HSE06 predicts that beta-zinc(II) chloride [P2_1/c] has a calculated minimum direct energy gap of 5.57 eV.